{"formula": "CsRbCaCl4(100) surface", "sg": "I4mm, tetragonal", "case": "5.3 Å thick film", "xc": "DFT-HSE06", "calculated band gap [eV]": 6.08}
{"formula": "Cu4CoSnSiS7", "sg": "P1, triclinic", "xc": "PET-OMat-S+D3(BJ) (machine-learned potential)", "remark": "not the ground state", "volume [Å³ per atom]": 18.1}
{"formula": "SnPb3HgSe5", "sg": "Cm, monoclinic", "xc": "DFT-PBEsol", "energy of formation [eV per atom]": -0.42}
{"formula": "La3Pd2NiSn3", "sg": "P-62m, hexagonal", "xc": "DFT-HSE06", "remark": "doubtful: it includes the strain energy of another functional's geometry", "energy of formation [eV per atom]": -0.99}
{"formula": "Pd7Ni5(100) surface", "sg": "C2/m, monoclinic", "case": "5.4 Å thick film", "xc": "DFT-r2SCAN", "work function [eV]": 4.84}
{"formula": "ordered Mo0.25W0.75Pt2", "sg": "Immm, orthorhombic", "xc": "EAM (force field)", "volume [Å³ per atom]": 16.5}
{"formula": "Pb10Mg2Te3Se6S3", "sg": "I4/mmm, tetragonal", "xc": "DFT (LDA)", "remark": "doubtful: the gap is so narrow that the bands may be crossed or inverted", "calculated band gap [eV]": 0.08}
{"formula": "ilmenite CdSnO3", "sg": "R-3", "case": "Bi substituting for Sn, 1 in 8", "xc": "DFT-PBEsol", "remark": "doubtful", "net spin moment of the cell [μB]": 0.481, "largest spin moment on one atom [μB]": 0.068}
{"formula": "stannite Cu2CdSiTe4", "sg": "I-42m", "case": "(100) surface, 15.2 Å film", "xc": "DFT-PBEsol", "calculated band gap [eV]": 0.62}
{"formula": "YMnCo4", "sg": "F-43m, cubic", "case": "Fe(Mn), substituted fraction x = 1/4", "xc": "DFT-PBEsol", "density of states within about 0.4 eV of the Fermi level [states/eV per atom]": 1.112, "spin polarisation near the Fermi level [%]": -60.45, "net spin moment of the cell [μB]": 36.43, "largest spin moment on one atom [μB]": 3.686}
{"formula": "Zr7SnNb2C4N6", "sg": "P1", "case": "close pair", "xc": "SG4", "density of states within about 0.4 eV of the Fermi level [states/eV per atom]": 0.276}
{"formula": "PdNi2Al3(101) surface", "sg": "P4/mmm, tetragonal", "case": "11.1 Å thick film", "xc": "DFT-r2SCAN", "work function [eV]": 4.44}
{"formula": "Ta5Nb3C2N2", "sg": "P3m1, trigonal", "case": "neutral v(Nb) (site 2 of 3), 48-atom supercell, referenced to the pure elements", "xc": "DFT-HSE06", "remark": "doubtful: it includes the strain energy of another functional's geometry", "defect formation energy [eV]": 3.49}
{"formula": "Mg3Y3PdGa2", "sg": "P31m", "case": "Ca substituting for Y, 1 in 9", "xc": "AM05", "density of states within about 0.4 eV of the Fermi level [states/eV per atom]": 0.754}
{"formula": "HfTiCu(110) surface", "sg": "P4/mmm, tetragonal", "case": "8.6 Å thick film", "xc": "PET-MAD-S 1.6 (machine-learned potential)", "surface energy [J/m²]": 2.09}
{"formula": "Cu2Ga4P2SeS3", "sg": "C2, monoclinic", "xc": "r2SCAN+D3(BJ)-ATM", "hole mass (harmonic mean over directions) [m_e]": 0.384, "energy of mixing from CuGa2PSe2 and CuGa2PS2 in the I-4m2 structure [meV/atom]": 0.682}